Computed values

| Compound | Case | Theory | Remark | Result |
|---|---|---|---|---|
| aqueous complexation reaction [Ru(H₂O)₆]3+ + C₃H₃NS = [Ru(C₃H₃NS)(H₂O)₅]3+ + H₂O | ligand, in any protonation state: thiazole | ωB97M-V/C-PCM//B3LYP-D4 with no outer waters | the same calculation in ωB97M-V/SMD missed its lab check | log stability constant (log₁₀ K) at 25 °C 10.8 |
| ligand exchange [Mn(H₂O)₆]²⁺ + C₅H₇O₂⁻ ⇄ [Mn(C₅H₇O₂)(H₂O)₄]⁺ + 2 H₂O in aqueous medium | ligand, in any protonation state: acetylacetonate | PBE0-D3(BJ)/SMD//B3LYP-D4 with no outer waters | the same calculation in ωB97M-V/SMD missed its lab check; the method's mean absolute error on like measurements is 8.8 log units | log stability constant (log₁₀ K) at 25 °C 13.5 |
| reaction [Zn(H₂O)₆]²⁺ + SO₄²⁻ ⇌ [Zn(SO₄)(H₂O)₅] + H₂O in aqueous solution | ligand, in any protonation state: sulfate | ωB97M-V/C-PCM//B3LYP-D4 with no outer waters | the same calculation in ωB97M-V/SMD missed its lab check | log stability constant (log₁₀ K) at 25 °C 15.3 |
| displacement of 4 H₂O from aqueous [Ba(H₂O)₉]²⁺ by C₆H₅O₇³⁻ to form [Ba(C₆H₅O₇)(H₂O)₅]⁻ | ligand, in any protonation state: citrate | PBE0-D3(BJ)/SMD//B3LYP-D4 with 12 explicit outer waters | the same calculation in ωB97M-V/SMD missed its lab check; the method's mean absolute error on like measurements is 2.2 log units | log stability constant (log₁₀ K) at 25 °C 5.7 |
| ligand-exchange equilibrium [In(H₂O)₆]³⁺ + C₂H₄NO₂⁻ ⇄ [In(C₂H₄NO₂)(H₂O)₄]²⁺ + 2 H₂O in aqueous medium | ligand, in any protonation state: glycinate | ωB97M-V/SMD//B3LYP-D4 with 12 explicit outer waters plus a DLPNO-CCSD(T) correction found without them | the same calculation in ωB97M-V/SMD missed its lab check; the method's mean absolute error on like measurements is 2.3 log units | log stability constant (log₁₀ K) at 25 °C 10.9 |
| reaction [Ga(H₂O)₆]³⁺ + H₂NSO₃⁻ ⇌ [Ga(H₂NSO₃)(H₂O)₅]²⁺ + H₂O in aqueous solution | ligand, in any protonation state: sulfamate | LC-ωPBE-D3(BJ)/SMD//B3LYP-D4 with no outer waters | the same calculation in ωB97M-V/SMD missed its lab check; the method's mean absolute error on like measurements is 8.8 log units | log stability constant (log₁₀ K) at 25 °C 4.4 |
| aqueous equilibrium [In(H2O)6]³⁺ + C2H4O7P2⁴⁻ ⇌ [In(C2H5O7P2)(OH)(H2O)3]⁻ + 2 H2O | ligand, in any protonation state: 1-hydroxyethane-1,1-diphosphonate | ωB97M-V/SMD//B3LYP-D4 with 12 explicit outer waters | this method missed its lab check; the method's mean absolute error on like measurements is 1.8 log units | log stability constant (log₁₀ K) at 25 °C 19.4; standard-state reaction Gibbs free energy (25 °C) -111.0 kJ mol⁻¹ |
| aqueous complex formation ([Sn(H₂O)₅]^2+ + C₃H₄N₂ = [Sn(C₃H₄N₂)(H₂O)₃]^2+ + 2 H₂O) | ligand, in any protonation state: pyrazole | ωB97M-V/SMD//B3LYP-D4 with 12 explicit outer waters plus a DLPNO-CCSD(T) correction found without them | the same calculation in ωB97M-V/SMD missed its lab check; the method's mean absolute error on like measurements is 2.3 log units | log stability constant (log₁₀ K) at 25 °C 1.4 |
| aqueous complexation reaction [Cr(NH₃)₄(H₂O)₂]3+ + NH₃ = [Cr(NH₃)₅(H₂O)]3+ + H₂O | - | PBE0-D3(BJ)/SMD//B3LYP-D4 with no outer waters | the same calculation in ωB97M-V/SMD missed its lab check; the method's mean absolute error on like measurements is 8.8 log units | log stability constant (log₁₀ K) at 25 °C 6.6 |
| C₃H₂O₄²⁻ coordination to aqueous [Cu(H₂O)₄]⁺ forming [Cu(C₃H₂O₄)(H₂O)₂]⁻ with loss of 2 H₂O | ligand, in any protonation state: malonate | LC-ωPBE-D3(BJ)/SMD//B3LYP-D4 with no outer waters | the same calculation in ωB97M-V/SMD missed its lab check; the method's mean absolute error on like measurements is 8.8 log units | log stability constant (log₁₀ K) at 25 °C 7.8 |
| [Pd(NH₃)₃(H₂O)]²⁺ + NH₃ ⇌ [Pd(NH₃)₄]²⁺ + H₂O in water | - | ωB97M-V/SMD//B3LYP-D4 with 12 explicit outer waters | this method missed its lab check; the method's mean absolute error on like measurements is 1.8 log units; a structure keeps a stray imaginary mode | log stability constant (log₁₀ K) at 25 °C 6.9; standard-state reaction Gibbs free energy (25 °C) -39.6 kJ mol⁻¹ |
| the aqueous equilibrium [WF5(H2O)] + F⁻ ⇌ [WF6]⁻ + H2O | - | LC-ωPBE-D3(BJ)/SMD//B3LYP-D4 with no outer waters | the same calculation in ωB97M-V/SMD missed its lab check; the method's mean absolute error on like measurements is 8.8 log units | log stability constant (log₁₀ K) at 25 °C 23.3 |
| ligand substitution [Au(H₂O)₂]⁺ + C₃H₃N₂⁻ → [Au(C₃H₄N₂)(OH)] + H₂O in aqueous solution | ligand, in any protonation state: imidazole | PBE0-D3(BJ)/SMD//B3LYP-D4 with 12 explicit outer waters | the same calculation in ωB97M-V/SMD missed its lab check; the method's mean absolute error on like measurements is 2.2 log units | log stability constant (log₁₀ K) at 25 °C 19.3 |
| equilibrium [NiF₂(H₂O)₄](aq) + F⁻(aq) ⇌ [NiF₃(H₂O)₃]⁻(aq) + H₂O | - | r2SCAN-D4/SMD//B3LYP-D4 with 12 explicit outer waters | the same calculation in ωB97M-V/SMD missed its lab check; the method's mean absolute error on like measurements is 1.9 log units | log stability constant (log₁₀ K) at 25 °C -1.4 |
| formation of [Cu(C₇H₅O₂)(H₂O)₂] and 2 H₂O from [Cu(H₂O)₄]⁺ and C₇H₅O₂⁻ in aqueous solution | ligand, in any protonation state: benzoate | LC-ωPBE-D3(BJ)/SMD//B3LYP-D4 with no outer waters | the same calculation in ωB97M-V/SMD missed its lab check; the method's mean absolute error on like measurements is 8.8 log units | log stability constant (log₁₀ K) at 25 °C 7.0 |
| ligand exchange [Zn(H₂O)₆]²⁺ + C₂H₃O₃⁻ ⇄ [Zn(C₂H₃O₃)(H₂O)₄]⁺ + 2 H₂O in aqueous medium | ligand, in any protonation state: glycolate | ωB97M-V/SMD//B3LYP-D4 with 12 explicit outer waters | this method missed its lab check; the method's mean absolute error on like measurements is 1.8 log units | log stability constant (log₁₀ K) at 25 °C 6.0; standard-state reaction Gibbs free energy (25 °C) -34.0 kJ mol⁻¹ |